Simulation summary

| Compound | Case | Functional | Remark | Result |
|---|---|---|---|---|
| gas-phase reaction AlFI2 → AlF + I2 | - | rev-vdW-DF2//PBE0-D3(BJ) | not checked against measurements | reaction enthalpy at 298 K 291.9 kJ/mol |
| hydroxylated monoclinic HfO2(001), with 7.6 bridging OH per nm² | N atom (in C9H24HfN3; bonded to 2 C and Hf; one of 2 alike) of the adsorbed product of the step O-H* + Hf(NEtMe)4 → O-Hf(NEtMe)3* + HNEtMe, coverage 0.95 per nm² | PBEsol ΔSCF on r²SCAN+rVV10 geometries | not checked against measurements; the product may have lower forms | core-level N 1s binding-energy shift (relative to N bonded to 2 C and Hf in gaseous Hf(NEtMe)4) -0.49 eV |